DFT results

| Crystal | Space group | Method | Result |
|---|---|---|---|
| RhPSe | P2_13, no. 198 | DFT-r2SCAN | bulk modulus B 159 GPa |
| GaV2Ta | P4/mmm, no. 123 | DFT-r2SCAN | imaginary dielectric function ε2 (interband only) at 0.5 eV 24; imaginary dielectric function ε2 (interband only) at 0.75 eV 23; imaginary dielectric function ε2 (interband only) at 1 eV 29; imaginary dielectric function ε2 (interband only) at 1.25 eV 34; imaginary dielectric function ε2 (interband only) at 1.5 eV 36; imaginary dielectric function ε2 (interband only) at 2 eV 29 |
| IF3 | Pnma | r²SCAN+rVV10 | b-axis electron effective mass 0.73 m0; me* along a 1.9 m0; electron mass parallel to the c-axis 1.9 m0 |
| AgTaSe3 | Cmcm | DFT-r2SCAN | DOS at EF 0.030 per eV per atom |